At the DFT-r2SCAN level, the 197Au Mössbauer spectrum of monoclinic La<sub>2</sub>AuGe (P2<sub>1</sub>/m) shows a quadrupole splitting (Au) of 3.11 mm/s, a field gradient Vzz (Au) of 27.8 ×10²¹ V/m² and a field gradient's asymmetry (Au) of 0.58.